Simulation summary

When triclinic HfZrSiO₆ (P1) is calculated with MS2 (remark: doubtful: it includes the strain energy of another functional's geometry), the enthalpy of mixing ΔH_mix from the C2 end members HfZr₂O₆ and HfSi₂O₆ is -3.042 meV/atom.